Calculated properties

* orthorhombic dicobalt nitride (Pnnm), ion: Co, by: vacancy, directions: 1: a learned potential (on structures that it relaxed and DFT didn't) MLIP migration energy for vacancy-mediated Co diffusion along the most favorable pathway 1.13 eV